Simulation summary

Within PET-OMat-S (machine-learned potential), Ti-site Zr in B11 TiAu in P4/nmm (1 of 16 replaced) is found to have a substitution energy E_sub of -0.05 eV.
Al substituting for Mg (site 1 of 2) in MgZnO2 in Cm (1 in 9) was studied in DFT (r2SCAN), where its substitution energy E_sub equals 0.12 eV.
Pb substituting for Ta in ScTaMo4 in F-43m (1 in 4) was studied in MACE-MPA-0 (machine-learned potential), where its substitution energy E_sub equals 1.16 eV.
Within DFT (r2SCAN), Sn-site Bi in trigonal Ge6 Si5 Sn1 in P3m1 (1 of 4 replaced) is found to have a substitution energy E_sub of 1.02 eV.
Mg substituting for Li in ilmenite-type LiNbO3 in R-3 (1 in 8) was studied in DFT (PBEsol), where its substitution energy E_sub equals 0.07 eV.
C substituting for N (next to 3 Hf and 3 Nb) in HfTaNb2N4 in P3m1 (1 in 16) was studied in DFT (PBEsol), where its substitution energy E_sub equals 1.65 eV.
Within MACE-MPA-0+D3(BJ) (machine-learned potential), Sb-site Si (next to 2 S, 2 Se and 1 Te) in monoclinic As1 S1 Sb3 Se3 Te2 in Cm (1 of 9 replaced) is found to have a substitution energy E_sub of 0.45 eV.
Within DFT (r2SCAN), Se-site Sb (site 2 of 4) in rhombohedral Al2 Se3 in R3 (1 of 24 replaced) is found to have a substitution energy E_sub of 2.01 eV.